HSE06 predicts that an aluminum-for-tin substitution in Pb4SnS4Se [C2] (1/5 substitution) has a calculated gap between the highest occupied and lowest unoccupied levels of 0.000 eV.

PBEsol predicts that As substituting for Bi in Pt9In2Bi [P4/mmm] (1 in 4) has an electronic density of states near the Fermi level (within about 0.4 eV) of 0.504 states/eV per atom.

HSE06 gives intermetallic PdFe2Cu2Ni2 [P-1] (remark: doubtful: it includes the strain energy of another functional's geometry) a formation energy from the elements of -0.09 eV per atom.

GAM gives a lead-for-magnesium substitution in intermetallic MgSc2Ni [P4/mmm] (1/8 substitution) (remark: doubtful: it includes the strain energy of another functional's geometry) an energy of substitution of -0.68 eV.

PBEsol gives CdInPSe [R3m] a calculated minimum direct energy gap of 0.460 eV.

r2SCANh gives a strontium-for-barium substitution in barium thallium niobium oxide Ba2TlNbO6 [R-3] (1/8 substitution) a calculated largest eigenvalue gap in the neighborhood of the Fermi level of 3.514 eV and a calculated gap between the highest occupied and lowest unoccupied levels of 3.514 eV.

r²SCAN predicts that Ti4C2SnPb [P2/m] has a formation energy from the elements of -0.74 eV per atom.

MACE-MPA-0+D3(BJ) (machine-learned potential) predicts that neutral germanium on the carbon site (site 1 of 3) in GeSi2C3 [Cm] (relative to the pure elements, supercell of 54 atoms) has a formation energy E_f of 0.91 eV.

r²SCAN predicts that the (110) surface of intermetallic CaYAgAl [F-43m] (5.1 Å thick) has an average nearest-neighbor distance ⟨dNN⟩ of 2.943 Å, a separation of the film's two opposite outermost atomic planes of 3.518 Å and a shortest interatomic distance of 2.855 Å.

HSE06 predicts that ScZrFeSiGe [Cm] has a V/N of 16.2 Å^3/atom.

HISS predicts that the (100) surface of AlB2N2P [I-4m2] (4.5 Å film) (remark: doubtful) has an E_vac − EF of 4.85 eV.

HSE12s gives the (010) surface of PdCo3SiGe3 [Cm] (5.4 Å thick) a calculated energy gap of 0.00 eV.

r²SCAN predicts that N substituting for C in V3Al2C [P4132] (1 in 4) has a unit cell dimension a of 6.626 Å, a ⟨d⟩ from the doped site to its 6 NNs of 2.045 Å and a volume change per atom of -0.598 %.

r²SCAN gives Sr2Ag2ZrSe4S [Cm] a hole effective mass mh* harmonically averaged over directions of 0.425 m₀ and an alloy formation enthalpy from the C2/m parent compounds Sr2Ag2ZrS5 and Sr2Ag2ZrSe5 of 3.490 meV/atom.

PBEsol gives a chlorine-for-sulfur substitution in WSTe [F-43m] (1/16 substitution) an electronic density of states near the Fermi level (within about 0.4 eV) of 0.624 states/eV per atom.

r²SCAN predicts that a neutral Ni-on-Cu antisite in Rh3Ni3Cu2Al8 [P4/mmm] (32-atom cell) has a mean radial shift ⟨Δr⟩ of the defect's first neighbours (negative if inward) of -0.033 Å and a max. displacement of host atoms of 0.043 Å.

HSE06 predicts that ordered Ga0.5Al0.5As0.75Sb0.25 [Cmm2] has a calculated largest eigenvalue gap in the neighborhood of the Fermi level of 1.149 eV and a calculated gap between the highest occupied and lowest unoccupied levels of 1.149 eV.

r²SCAN gives a bromine-for-oxygen substitution in barium scandium oxide BaSc2O4 [I4_1/amd] (1/16 substitution) a net magnetic moment of the simulation cell (spin only) of 1 Bohr magnetons and a maximum atom-resolved spin moment of 0.191 Bohr magnetons.

r²SCAN gives Ti4AuAsN2 [P-6m2] an electronic density of states near the Fermi level (within about 0.2 eV) of 0.429 states/eV per atom.

PBEsol predicts that a neutral O vacancy (next to 3 Co) in Co3Ni2O8 [C2/m] (26-atom cell) has an electronic density of states near the Fermi level (within about 0.4 eV) of 0.698 states/eV per atom, a spin polarization P close to the Fermi level of 13.06 %, a net magnetic moment of the simulation cell (spin only) of 3.967 Bohr magnetons and a maximum atom-resolved spin moment of 1.213 Bohr magnetons.

HSE06 gives the (010) surface of intermetallic Ti3Nb [Amm2] (9.5 Å thick) a calculated energy gap of 0.00 eV. Measurements on bulk Ti3Nb (phase not stated) find a band gap of 0 eV (a metal, no gap).

HSE06 predicts that the (100) surface of Pt4CuGa [C2/m] (5.5 Å film) has an electronic density of states near the Fermi level (within about 0.2 eV) of 0.389 states/eV per atom.

r²SCAN predicts that the beryllium zinc telluride BeZnTe2 [Cm] has a V/N of 25.4 Å^3/atom.

r2SCAN+SOC predicts that the (11-20) surface of ruthenium thallium fluoride RuTlF6 [R-3m] (3.9 Å thick) has a VBM depth below vacuum of 8.09 eV.

DD-RSH-CAM gives a neutral Bi-on-La antisite (site 2 of 2) in La2BiFeO6 [R3] (30-atom cell) a calculated largest eigenvalue gap in the neighborhood of the Fermi level of 4.007 eV, a calculated gap between the highest occupied and lowest unoccupied levels of 4.007 eV, a net magnetic moment of the simulation cell (spin only) of 15 Bohr magnetons and a maximum atom-resolved spin moment of 4.411 Bohr magnetons.

AM05 predicts that a neutral missing titanium atom (12-fold site) in titanium boride Ti3B2 [P4/mbm] (30-atom simulation cell, B-rich chemical potentials) (remark: doubtful: it includes the strain energy of another functional's geometry) has a formation energy E_f of 1.25 eV.

HSE06 predicts that Al2SiS [I-42d] has a calculated energy gap of 1.77 eV.

PBEsol+D3(BJ) predicts that neutral antimony on the lutetium site in double perovskite Ba2LuSbO6 (relative to the pure elements, supercell of 40 atoms) (remark: doubtful: it includes the strain energy of another functional's geometry) has a formation energy E_f of 6.47 eV.

r²SCAN gives neutral scandium on the zinc site in intermetallic Sc2NbZn [P4/mmm] (simulation box of 32 atoms) a mean radial shift ⟨Δr⟩ of the defect's first neighbours (negative if inward) of 0.037 Å and a max. displacement of host atoms of 0.106 Å.

r2SCAN+SOC predicts that WTi2VC4 [R3m] (remark: doubtful: it includes the strain energy of another functional's geometry) has a formation energy from the elements of -0.65 eV per atom.

LDA predicts that neutral niobium on the titanium site (next to 6 Al, 2 Nb and 6 Ti) in intermetallic Ti3Nb2Al2 [R-3m] (relative to the pure elements, supercell of 28 atoms) (remark: doubtful: it includes the strain energy of another functional's geometry) has a formation energy E_f of 0.18 eV.

rVV10 predicts that the tungsten telluride WTe3 [P2_1/m] has an electronic density of states near the Fermi level (within about 0.4 eV) of 0.475 states/eV per atom.